CNH$_{2}$* → CNH* + H* on Al/Co-terminated CoAl(110) / RPBE//rev-vdW-DF2 (remark: not checked against measurements) / ΔE of reaction with adsorbates at infinite separation: 0.15 eV
H$_{2}$PO$_{4}$⁻-assisted hydrolysis of the Si–O bond in Si(OSiH$_{3}$)$_{2}$(OH)-OSiH$_{3}$ (SiO$_{2}$ cluster model) in aqueous solution, 3 additional explicit water molecules, 1 M etchant, associative mechanism / r2SCAN-D4/SMD//B3LYP-D4 (remark: this method missed its lab check) / overall free-energy barrier ΔG‡ (25 °C, largest climb from the reactants or any earlier minimum): 58.5 kJ mol⁻¹ / base-10 logarithm of the per-bond Eyring rate in s⁻¹ at 25 °C and an etchant concentration of 1 mol L⁻¹: 2.6